{"compound": "Al5As3Sb2", "space_group": "Cm", "system": "(010) surface, 8.3 Å film", "method": "PBEsol+D3", "remark": "doubtful: it includes the strain energy of another functional's geometry", "surface energy γ [J m⁻²]": 0.81}